Simulation summary

the gas-phase ligand exchange Rh(CH2CHCH2)(CO)2 + Al(CH3)3 → Rh(CH3)(CO)2 + Al(CH2CHCH2)(CH3)2 by ωB97X-D3(BJ) -> entropy of the singlet transition state for step 1 of 2 relative to the separated reactants at 298 K and 1 bar -208.5 J/(mol K), zero-point vibrational energy (ZPVE) of the transition state relative to the separated reactants for singlet step 1 of 2 7.9 kJ/mol
the gas-phase ligand exchange WF6 + BH3 → WHF5 + BH2F by ωB97X-D3(BJ) (ωB97X-V for some structures) -> entropy of the singlet transition state for step 2 of 2 relative to the separated reactants at 298 K and 1 bar -118.0 J/(mol K), zero-point vibrational energy (ZPVE) of the transition state relative to the separated reactants for singlet step 2 of 2 11.7 kJ/mol
gas-phase reaction SiCl(CH3)3 + Si(NH2)(OSiH3)3 → Si(CH3)3(NHSi(OSiH3)3) + HCl, second reactant: a molecular model of an amino group on oxide; surface modeled: silicon oxynitride by ωB97X-D3(BJ) -> entropy of the singlet transition state for step 1 of 2 relative to the separated reactants at 298 K and 1 bar -232.2 J/(mol K), zero-point vibrational energy (ZPVE) of the transition state relative to the separated reactants for singlet step 1 of 2 13.9 kJ/mol
gas-phase ligand exchange between Rh(CH₂CHCH₂)(CO)₂ and BH₃ to form RhH(CO)₂ and BH₂CH₂CHCH₂ by ωB97X-D3(BJ) -> entropy of the singlet transition state for step 2 of 2 relative to the separated reactants at 298 K and 1 bar -148.3 J/(mol K), zero-point vibrational energy (ZPVE) of the transition state relative to the separated reactants for singlet step 2 of 2 8.7 kJ/mol
gas-phase reaction Si(CH3)3(NHSi(CH3)3) + Si(NH2)4 → Si(CH3)3(NH2) + Si(CH3)3(NHSi(NH2)3), second reactant: a molecular model of an amino group; surface modeled: silicon nitride by ωB97X-D3(BJ) -> transition-state entropy at 298 K and 1 bar (relative to the separated reactants, singlet path) -229.1 J/(mol K), zero-point contribution to the transition-state enthalpy (relative to the separated reactants, singlet path) 16.3 kJ/mol
gas-phase silylation Rh(EtCp)(chd) + SiH4 → Rh(SiH3)(chd) + EtCpH, EtCpH: 1-ethylcyclopentadiene, chd: 1,3-cyclohexadiene by ωB97X-D3(BJ) -> entropy of the singlet transition state for step 1 of 2 relative to the separated reactants at 298 K and 1 bar -135.7 J/(mol K), zero-point vibrational energy (ZPVE) of the transition state relative to the separated reactants for singlet step 1 of 2 0.5 kJ/mol
the gas-phase ligand exchange Rh(C2H4)2Cp + Al(CH3)3 → Rh(C2H4)2(CH3) + Al(CH3)2Cp by ωB97X-D3(BJ) -> entropy of the singlet transition state for step 2 of 2 relative to the separated reactants at 298 K and 1 bar -217.4 J/(mol K), zero-point vibrational energy (ZPVE) of the transition state relative to the separated reactants for singlet step 2 of 2 8.4 kJ/mol
gas-phase reaction RuCp2 + Si(OH)3(Si(OH)3) → Ru(Si(OH)3)Cp + Si(OH)3(cyclo[CHCHCHCHCH]), second reactant: a molecular model of an oxygen vacancy, which is an Si-Si bond; surface modeled: silica by ωB97X-D3(BJ) -> entropy of the singlet transition state for step 1 of 2 relative to the separated reactants at 298 K and 1 bar -197.6 J/(mol K), zero-point vibrational energy (ZPVE) of the transition state relative to the separated reactants for singlet step 1 of 2 7.0 kJ/mol
gas-phase ligand exchange between Hf(CH₃O)₄ and AlH₃ to form HfH(CH₃O)₃ and AlH₂(CH₃O) by ωB97X-D3(BJ) -> entropy of the singlet transition state for step 2 of 2 relative to the separated reactants at 298 K and 1 bar -150.3 J/(mol K), zero-point vibrational energy (ZPVE) of the transition state relative to the separated reactants for singlet step 2 of 2 17.1 kJ/mol
gas-phase reaction of Ir(acac)(CO)₂ with SiH₂Cl₂ to give IrCl(CO)₂ and SiH₂ClOC(CH₃)(CHC(CH₃)(O)) by ligand exchange, acac: acetylacetonate by ωB97X-D3(BJ) -> entropy of the singlet transition state for step 1 of 2 relative to the separated reactants at 298 K and 1 bar -172.0 J/(mol K), zero-point vibrational energy (ZPVE) of the transition state relative to the separated reactants for singlet step 1 of 2 1.4 kJ/mol
gas-phase oxidative-addition pathway from RhCl(CO) + HI to RhHClI(CO) by ωB97X-D3(BJ) -> transition-state entropy at 298 K and 1 bar (relative to the separated reactants, triplet path) -109.3 J/(mol K), zero-point contribution to the transition-state enthalpy (relative to the separated reactants, triplet path) -0.2 kJ/mol
the gas-phase ligand exchange Ir(acac)(cod) + Si2H6 → IrH(cod) + CH3C(O)CHC(CH3)OSiH2SiH3, acac: acetylacetonate, cod: 1,5-cyclooctadiene by ωB97X-D3(BJ) -> entropy of the singlet transition state for step 2 of 2 relative to the separated reactants at 298 K and 1 bar -188.5 J/(mol K), zero-point vibrational energy (ZPVE) of the transition state relative to the separated reactants for singlet step 2 of 2 8.7 kJ/mol
gas-phase reaction HfCl4 + SiH3OSiOSiH3 → Hf(SiCl(OSiH3)2)Cl3, second reactant: a molecular model of a twofold Si, which is a silylene; surface modeled: silica by ωB97X-D3(BJ) -> entropy of the singlet transition state for step 2 of 2 relative to the separated reactants at 298 K and 1 bar -169.8 J/(mol K), zero-point vibrational energy (ZPVE) of the transition state relative to the separated reactants for singlet step 2 of 2 4.6 kJ/mol
gas-phase ligand exchange Cu(Me-amd) + Al(CH3)3 → Cu(CH3) + Al(Me-amd)(CH3)2, Me-amd: N,N'-dimethylacetamidinate by ωB97X-D3(BJ) -> entropy of the singlet transition state for step 2 of 2 relative to the separated reactants at 298 K and 1 bar -192.6 J/(mol K), zero-point vibrational energy (ZPVE) of the transition state relative to the separated reactants for singlet step 2 of 2 9.1 kJ/mol
gas-phase silylation reaction RhCl(CO)₂ + Si₂Cl₆ → Rh(SiCl₃)(CO)₂ + SiCl₄ by ωB97X-D3(BJ) -> entropy of the singlet transition state for step 2 of 2 relative to the separated reactants at 298 K and 1 bar -194.8 J/(mol K), zero-point vibrational energy (ZPVE) of the transition state relative to the separated reactants for singlet step 2 of 2 1.9 kJ/mol
gas-phase ligand exchange between WF₆ and TiCl₄ to form WClF₅ and TiCl₃F by ωB97X-D3(BJ) -> entropy of the singlet transition state for step 1 of 2 relative to the separated reactants at 298 K and 1 bar -150.1 J/(mol K), zero-point vibrational energy (ZPVE) of the transition state relative to the separated reactants for singlet step 1 of 2 2.9 kJ/mol
gas-phase reaction SiCl(CH3)3 + Si(CH3)(OSiH3)3 → Si(CH3)4 + SiCl(OSiH3)3, second reactant: a molecular model of a methyl; surface modeled: a low-k organosilicate by ωB97X-D3(BJ) (remark: another of the model's groups binds in the highest saddle, which may lie too low) -> entropy of the singlet transition state for step 1 of 2 relative to the separated reactants at 298 K and 1 bar -189.5 J/(mol K), zero-point vibrational energy (ZPVE) of the transition state relative to the separated reactants for singlet step 1 of 2 4.1 kJ/mol
addition MoO₂I₂(g) + HCHO(g) → Mo(HCOO)(OH)I₂(g) by ωB97X-D3(BJ) -> entropy of the singlet transition state for step 2 of 2 relative to the separated reactants at 298 K and 1 bar -188.3 J/(mol K), zero-point vibrational energy (ZPVE) of the transition state relative to the separated reactants for singlet step 2 of 2 3.2 kJ/mol
gas-phase ligand exchange between Rh(CH₂CHCH₂)₃ and AlH₃ to form RhH(CH₂CHCH₂)₂ and AlH₂(CH₂CHCH₂) by ωB97X-D3(BJ) -> entropy of the singlet transition state for step 1 of 2 relative to the separated reactants at 298 K and 1 bar -159.1 J/(mol K), zero-point vibrational energy (ZPVE) of the transition state relative to the separated reactants for singlet step 1 of 2 8.4 kJ/mol
the gas-phase silylation Ru(EtCp)2 + SiH4 → Ru(EtCp)(SiH3) + EtCpH, EtCpH: 1-ethylcyclopentadiene by ωB97X-D3(BJ) -> entropy of the singlet transition state for step 2 of 2 relative to the separated reactants at 298 K and 1 bar -151.4 J/(mol K), zero-point vibrational energy (ZPVE) of the transition state relative to the separated reactants for singlet step 2 of 2 2.5 kJ/mol
gas-phase ligand exchange Ru(MeCp)2 + AlH3 → RuH(MeCp) + AlH2(MeCp) by ωB97X-D3(BJ) -> entropy of the singlet transition state for step 1 of 2 relative to the separated reactants at 298 K and 1 bar -147.4 J/(mol K), zero-point vibrational energy (ZPVE) of the transition state relative to the separated reactants for singlet step 1 of 2 5.2 kJ/mol
gas-phase oxidative-addition pathway from Ru(CO)₄ + HCl to RuHCl(CO)₄ by ωB97X-D3(BJ) -> transition-state entropy at 298 K and 1 bar (relative to the separated reactants, singlet path) -145.6 J/(mol K), zero-point contribution to the transition-state enthalpy (relative to the separated reactants, singlet path) 0.7 kJ/mol
gas-phase protolysis Ru(dmpd)2 + HCl → Ru(dmpd)Cl + Hdmpd, Hdmpd: 2,4-dimethyl-1,3-pentadiene, dmpd: 2,4-dimethylpentadienyl by ωB97X-D3(BJ) -> entropy of the singlet transition state for step 1 of 2 relative to the separated reactants at 298 K and 1 bar -142.9 J/(mol K), zero-point vibrational energy (ZPVE) of the transition state relative to the separated reactants for singlet step 1 of 2 1.0 kJ/mol
insertion channel of the gas-phase SiH₂ + HfF₄ reaction leading to Hf(SiH₂F)F₃ by ωB97X-D3(BJ) -> entropy of the singlet transition state for step 2 of 2 relative to the separated reactants at 298 K and 1 bar -146.0 J/(mol K), zero-point vibrational energy (ZPVE) of the transition state relative to the separated reactants for singlet step 2 of 2 14.9 kJ/mol